First-principles data

- GaPd2Ba (Pmmn, orthorhombic): r²SCAN+rVV10 calculated energy band gap 0.00 eV
- Nb4MgSr23O32 (Cm, monoclinic): HSE calculated energy band gap 1.37 eV
- Ir7MnBi8O32 (P1, triclinic): r²SCANh calculated energy band gap 0.00 eV
- pyrochlore Ti2Nd2O7: HSE (remark: 4f levels left out) calculated energy band gap 4.47 eV
- Ti3AlCa4Si4O19F (P-1, triclinic): HSE calculated energy band gap 4.76 eV
- Tc2NbTi (Fm-3m, cubic): r²SCAN calculated energy band gap 0.00 eV
- defect chalcopyrite Ga2HgSe4: r²SCAN calculated energy band gap 1.38 eV; vs experiment: band gap = 1.95 eV (300 K, unpolarized, optical absorption)
- Zr2MgO5 (Cmcm, orthorhombic): DD-r²SCANH with spin-orbit coupling calculated energy band gap 7.38 eV